Q: What does r2SCAN meta-GGA give for Sr4Sc2Ni2O9 [Fmmm]?
A: The highest spin moment of any atom is 1.380 μ_B.